Q: What does r2SCAN give for Pt on Si's site next to interstitial Si in diamond cubic Si in Fd-3m (net spin 1 μB at charge +1 and 0 μB at charge 0) (remark: it has rearranged away from the named sites; one charge would lose its carrier to a band; depends on the cell's size; this method missed its lab check)?
A: The (0/+1) level relative to the valence band maximum is -0.07 eV and the (0/+1) level's depth below the conduction band minimum is 0.85 eV.

Q: What does DD-RSH-CAM give for Ag on the Bi site in rhombohedral Bi2Te3 in R-3m, no. 166 (remark: a further charge may be stable; this method missed its lab check)?
A: The most positive stable charge is 0.00 e and the lowest stable charge state is -2 e.